DFT results

* NbMo2RuN4 [P3m1], neutral Ru vacancy, 32-atom cell: HSE06 electronic DOS in a window of about ±0.4 eV centered on the Fermi energy 0.281 states/eV per atom
* lanthanum titanium trioxide [#167], neutral oxygen vacancy (V_O), 30 atoms/cell: HSE06 electronic DOS in a window of about ±0.4 eV centered on the Fermi energy 0.335 states/eV per atom
* Pd3Sb2S2 [#199], neutral antimony vacancy (V_Sb), 28 atoms/cell: MN12-SX electronic DOS in a window of about ±0.4 eV centered on the Fermi energy 0.214 states/eV per atom
* BaCa2Au2 intermetallic [#36]: vdW-DF3-opt2 electronic DOS in a window of about ±0.4 eV centered on the Fermi energy 0.712 states/eV per atom